Computed values

## cubic AlRu (Pm3̄m, cubic), freestanding 0.78 nm (111) film, 9 atomic planes, Al termination on each side, ordered O adsorption on the top surface at 6.5 atoms nm⁻²
RPBE on rescaled r2SCAN geometries results
Fermi-level DOS normalized per conductor atom: 0.560 states/(eV atom)

## cubic AlCo (Pm3̄m, cubic), V_Al–O complex, O coordinated by 1 Co and 4 Al, one Co atom displaced from its own site onto the Al sublattice
r²SCAN results
remark: run without spin, though r2SCAN would give the crystal moments; rough, from a coarse k-mesh
relaxation volume ΔV_rel: -0.5 Å3

## Al substituting for Hf at the 180° domain wall on (110) in ferroelectric orthorhombic (Pca2_1) HfO₂, with the tetragonal pattern reversed and the polar layers in register, charge -1, defect at (0, 0, 0) of the non-polar parent's cell, one defect per 73 Å² of wall
r2SCAN on r2SCAN+rVV10 geometries results
remark: not checked against measurements; uncorrected for its images' field, which can attract the wall
defect-to-DW binding energy (positive means attraction): 0.107 eV
magnitude of the defect energy difference between the two domains: 0.000 eV

## monoclinic (P21/c) Hf0.5Zr0.5O2 with Ga on 12.5% of the cation sites and compensating vacancies on 3.12% of the O sites, clamped to the polar phase's (001) plane at 0% biaxial strain, in its own lowest orientation, one quasi-random Hf14Zr14Ga4O62 cell
r2SCAN+rVV10 results
remark: not checked against measurements
ε_r^S (static, mean): 18.0
out-of-plane static dielectric constant (constant strain, long axis parallel to the film normal, twofold axis perpendicular to it): 15.8
mean optical dielectric constant: 4.62
lowest eigenvalue of the clamped static dielectric tensor: 15.6
middle principal static relative permittivity at fixed strain: 19.1
highest principal component of the static clamped-strain permittivity: 19.4

## the reaction Rh(acac)(cod)* + O* → Rh(CH3C(O)CHC(CH2)O)(cod)* + OH* on Rh(211), acac: acetylacetonate, cod: 1,5-cyclooctadiene
rev-vdW-DF2 results
remark: this method puts whole depositions too far uphill
Δ_rE for separately adsorbed species: -1.20 eV

## chlorine substituting for oxygen in amorphous indium gallium zinc oxide (In:Ga:Zn = 1:3:2), host O site with Ga/Zn/Ga/Zn neighbours originally at 1.84/1.98/2.01/2.16 Å, E_F at CB minimum, w.r.t. ½Cl₂ and ½O₂
DD-PBE0 results
remark: a learned potential made the glass; not checked against measurements; one site in one model; the ion has left its site, so it's more like an interstitial near a neutral vacancy
charged-state formation energy (q = -1): 3.21 eV

## gaseous CuCp(PH3), name: (cyclopentadienyl)(phosphine)copper
ωB97M-V//ωB97X-D3(BJ) results
weight of C-centered 2p orbitals in the vertical-ionization hole orbital: 79 %
weight of Cu-centered 3d orbitals in the vertical-ionization hole orbital: 16 %
root-mean-square (RMS) radius of the orbital from which the electron is removed in vertical ionization: 1.9 angstrom

## aqueous cleavage of the Si-Si bond of SiH3-SiH3 (a cluster model of silicon) by water (helped by ethylenediamine), 3 added explicit waters, c(etchant) = 1 mol/L, along the associative path
r2SCAN-D4/SMD//B3LYP-D4 results
remark: this method missed its lab check
Δ‡G at 25 °C (greatest increase from the reactants or any preceding local minimum): 68.9 kJ/mol
log10 of the per-bond transition state theory rate in s⁻¹ at 25 °C in 1 M etchant: 0.7

## H₂ adsorbate on a bare α-Al₂O₃(0001) slab, undissociated, 0.73 molecules/nm²
HSE06-D3//r2SCAN+rVV10 results
E_ads (negative for stable adsorption): -0.24 eV

## AlN(10-10), with one F on each top Al and one H on each top N, after replacing 1.1 N per nm² by 3 F each, reaction N(surface) + 3/2 F2(g) → 3 F(surface) + 1/2 N2(g), 0.93 nm² cell
HSE06//r2SCAN+rVV10 results
remark: not checked against measurements; a rebuilt layer, which a real surface needn't reach
average reaction energy from zero to this coverage: -9.62 eV

## amorphous HfO₂ with 6.7 OH/nm², reaction [C4H10O3P]H* + HfCp(NMe2)3 → [C4H10O3P]Hf(C5H5)(NMe2)2* + HNMe2 (HfCp(NMe2)3 = (cyclopentadienyl)tris(dimethylamido)hafnium) at a full inhibitor layer of butylphosphonic acid (bound by BuPO3H2 + OH* → PC4H10O3* + H2O; 3.3 per nm²), 1.19 nm² periodic slab model
HSE06-D3(BJ)//r2SCAN+rVV10 results
remark: not checked against measurements; one patch of a glass that a learned potential made; the top may be a constrained point on the way into the layer
transition-state energy relative to the separated reactants: -0.65 eV

## loss of one H atom from adsorbed CH₃CH(CH₂)NC(CH₃)NCH(CH₃)CH₃ to the Co/Si-terminated CoSi(100) surface, leaving CH₃CH(CH₃)NC(CH₃)NC(CH₂)CH₃* and H*
rev-vdW-DF2 results
remark: not checked against measurements
Δ_rE for separately adsorbed species: -0.07 eV

## cubic NiSi₂ (Fm3̄m, cubic), Niᵢ center, in an interstitial hole (non-split), lowest formation energy among the sites found
RPBE + dilute-defect thermodynamics results
remark: not checked against measurements; which defect holds an off-stoichiometry is unsure
effective formation energy at 300 °C in the stoichiometric crystal: 2.19 eV
Arrhenius formation energy at 300 °C in Ni-rich material (0.2 at.% excess Ni): 1.56 eV
Arrhenius formation energy at 300 °C in Si-rich material (0.2 at.% excess Si): 2.89 eV

## gas-phase reaction InMe2(dmp) → InMe2 + dmp, dmp: 3-dimethylaminopropyl
a collision-limit estimate on ωB97M(2)//PBE0-D3(BJ) results
remark: not checked against measurements
log10(k∞,max/s⁻¹) at 200 °C: -15.0
log10(k∞,max/s⁻¹) at 300 °C: -8.7
log10(k∞,max/s⁻¹) at 400 °C: -4.3

## gas-phase reaction RhCp(CO)(thf) → RhCp(thf) + CO, thf: tetrahydrofuran
a collision-limit estimate on CCSD(T)//PBE0-D3(BJ) results
remark: not checked against measurements
log10(k∞,max/s⁻¹) at 200 °C: -4.9
log10(k∞,max/s⁻¹) at 300 °C: -0.8
log10(k∞,max/s⁻¹) at 400 °C: 2.1

## gaseous SiO(OH)2, name: dihydroxooxosilicon
ωB97X-D3(BJ) results
stockholder (Hirshfeld) charge on Si: 0.66 e
partial charge (Hirshfeld) of the lone O on central Si: -0.50 e
Hirshfeld partial charge of each hydroxide ligand: -0.08 e

## surface step AlH₂(N(CH₃)₃)* → AlH₂* + N(CH₃)₃* on the Al/Sc-terminated Al₃Sc(111) surface
r2SCAN+rVV10//rev-vdW-DF2 results
remark: the same calculation in rev-vdW-DF2 missed its lab check
transition-state energy relative to the adsorbed reactant: 0.75 eV

## H loss from cyclo[CCH(O)CH₂CH₂CCHCH₂CH₂]* to the surface, giving cyclo[CCH(O)CH₂CH₂CCHCH₂CH]* + H*, on Ru(0001)
harmonic transition-state theory on optB88-vdW//rev-vdW-DF2 results
remark: the same calculation in rev-vdW-DF2 missed its lab check on barriers
log10 of the rate constant of the forward reaction in s⁻¹ at 200 °C: 10.2
log10 of the rate constant of the forward reaction in s⁻¹ at 300 °C: 10.8
log10 of the rate constant of the forward reaction in s⁻¹ at 400 °C: 11.2
common logarithm of the rate constant of the back reaction in s⁻¹ per site, at 300 °C and unit coverages: 7.4

## In-Ga-Zn oxide (amorphous, 1:3:6 metal atomic ratio), O atom (bonded to 1 In and 2 Ga; 2.84 Å from the defect) at an O vacancy holding one H (charge +1; as H on metal; the missing O was bonded to 1 Ga and 2 Zn; nearest metals Ga at 1.8 Å, Zn at 1.9 Å, Zn at 2.3 Å, Zn at 2.6 Å and Ga at 3.3 Å)
LAK on r2SCAN geometries results
remark: such values missed their lab check; a learned potential made the glass
¹⁷O C_Q: 4.75 MHz

## polar Pca2₁ phase of HfO₂ with 3.12 cat.% Sr and compensating vacancies on 1.56% of O sites, ε = +3% (biaxial), (001) film, Hf₃₁SrO₆₃ SQS supercell, uniform P reversal, spacer and polar layers trading places
r2SCAN+rVV10 results
average relative displacement of anions and cations on polarization reversal: 0.450 angstrom
anion effective charge Z_eff averaged over its displacement: -1.81 e

## gas-phase ligand exchange SiCl4 + SiH2Cl2 → SiHCl3 + SiHCl3
ωB97X-D3(BJ) results
length of the reacting Si–Cl bond in the first reactant: 2.02 angstrom
MBO of the reacting Si–Cl bond in reactant 1: 1.25
Hirshfeld partial charge on the Si atom of the first reactant: 0.34 e
r(Si-H) for the reacting bond of reactant 2: 1.47 angstrom
second-reactant Mayer bond order for the Si–H bond that undergoes reaction: 0.94
q(Si) (Hirshfeld, second reactant): 0.35 e

## OH-terminated α-cristobalite SiO₂(101), 4.9 single SiOH/nm², reaction O-SiMe3* + O → O-SiMe2(CH2)* + OH (hydrogen abstraction by a radical; following O-H* + SiMe3(NMe2) → O-SiMe3* + HNMe2; the grafted Si is bonded to one O of the surface), 1.63 nm² simulation cell
rev-vdW-DF2//r2SCAN+rVV10 results
remark: not checked against measurements
E_ads of the unreacted molecule (negative = bound): -0.11 eV
reaction energy with both reactants and products at infinite separation: -0.14 eV
best-site reaction energy including product desorption, from separated reactants to separated products (best of the sites found): -0.22 eV

## gas-phase reaction La(NMe2)3 + NH3 → La(NH2)(NMe2)2 + HNMe2
CCSD(T)//PBE0-D3(BJ) results
remark: not checked against measurements; the saddle lies below the separated products; the reactants first form a complex; the barrier from the reactants' complex may be much higher
single-step enthalpy barrier at 298 K from separated reactants: -36.6 kJ/mol

## gaseous TaF4(SMe), name: tetrafluoro(methanethiolato)tantalum
B2GP-PLYP-D3(BJ)//ωB97X-D3(BJ) results
remark: not checked against measurements
IE_v: 10.23 eV
AIE: 9.29 eV
vertical first electron affinity: 0.79 eV
EA_ad: 1.30 eV
anion vertical electron detachment energy (VEDE): 1.82 eV

## second transition state in the aqueous cleavage of the Si-F bond of Si(SiH3)3-F (a cluster model of silicon after a halogen's etch) by water (helped by HF), 3 further explicit waters, etchant at 1 mol/L, associative path; at this point: Si-F breaks and H transfer
ωB97M-V/SMD//B3LYP-D4 results
Si-F Wiberg bond order (bond to the leaving group): 0.20
intrinsic atomic orbital partial charge on the central silicon atom: 0.47 e
IAO charge on the leaving F: -0.62 e

## C₂H₂(ads) → CHC(ads) + H(ads) on Ni-terminated δ-Ni₂Si(100) (axes b < a < c)
harmonic transition-state theory on RPBE//rev-vdW-DF2 results
log10 of the rate constant of the forward reaction in s⁻¹ at 200 °C: 2.8
log10 of the rate constant of the forward reaction in s⁻¹ at 300 °C: 4.7
log10 of the rate constant of the forward reaction in s⁻¹ at 400 °C: 6.0
common logarithm of the rate constant of the back reaction in s⁻¹ per site, at 300 °C and unit coverages: 6.6
log10 of the reactive sticking coefficient at 300 °C: -0.6

## gas-phase dissociative ionization e⁻ + W(CO)4(CNMe) → W(CO)3(CNMe)⁺ + CO + 2 e⁻, CNMe: methyl isocyanide
r2SCAN-D4//ωB97X-D3(BJ) results
remark: not checked against measurements
thermodynamic threshold energy at 0 K: 9.50 eV

## a free-standing (100) film of 6 cation layers cut from antipolar orthorhombic (Pbca) ZrO2, indexed on a 10.1 × 5.3 × 5.1 Å cell, with 2 × (O replaced by 2 F) on each face per 27 Å² cell
r2SCAN+rVV10 results
remark: not checked against measurements
average bond length d_avg of surface F coordinated to 2 metal atoms: 2.14 angstrom
mean Bader charge q_B of μ_2-F at the surface: -0.75 e
average bond length d_avg of surface O coordinated to 4 metal atoms: 2.21 angstrom
mean Bader charge q_B of μ_4-O at the surface: -1.33 e

## gaseous SiCl3(OAc), name: (acetato)trichlorosilane
PBE0-D3(BJ)//ωB97X-D3(BJ) results
remark: not checked against measurements
IE_v: 10.63 eV
AIE: 9.95 eV
EA_ad: 0.62 eV
anion vertical electron detachment energy (VEDE): 2.82 eV

## the gas-phase reaction HfCp2Cl2 + SiH(OSiH3)3 → HfHCp2Cl + SiCl(OSiH3)3, second reactant: a molecular model of a hydride; surface modeled: silica
ωB97M-V//ωB97X-D3(BJ) results
remark: not checked against measurements; part of the path wasn't followed, so the barrier may be higher
relative enthalpy ΔH of the singlet TS at 298 K (separated reactants as zero): 80.1 kJ/mol

## complexation reaction [TaO(OH)₃(H₂O)₂] + H₄SiO₄ ⇌ [Ta(H₃SiO₄)(OH)₄(H₂O)] + H₂O in aqueous medium, ligand, in any protonation state: silicate
ωB97M-V/C-PCM//B3LYP-D4 with no outer waters results
remark: not checked against measurements, and ωB97M-V/SMD's mean absolute error on binding constants is 8.1 log units
decimal logarithm of the equilibrium constant K at 25 °C: 8.3

## the aqueous conversion of [CdCl(H2O)5]⁺ (octahedral, singlet) to [CdCl(H2O)6]⁺ (pentagonal bipyramidal, singlet), balanced by liquid water
LC-ωPBE-D3(BJ)/SMD//B3LYP-D4 with no outer waters results
remark: not checked against measurements
standard free energy change ΔG° at 25 °C: 21.2 kJ/mol